Calculated properties

crystal  symmetry  method  remark  result
GaIn5As2P4  C2  HSE06 hybrid DFT  -  mean atomic volume 25.6 Å^3/atom
Ca2AuZn2  Immm  PET-OMat-S (machine-learned potential)  without LO-TO splitting  highest optical phonon frequency at Γ 194 cm^-1
Bi2Sn2STe4  R3m  HSE06 hybrid DFT  -  theoretical minimum direct band gap 0.627 eV
InYO3  P63/mmc  DFT (PBEsol)  -  frequency of the lowest Γ-point optical mode (negative values denote imaginary frequencies) -76.01 cm^-1